Calculated properties

Task: estimate the revTPSS result for a Sn3Se2Te(11-20) slab in P-3m1, no. 164 (8.7 Å thin film) (remark: doubtful: it includes the strain energy of another functional's geometry).
Answer: surface formation energy 0.27 J/m2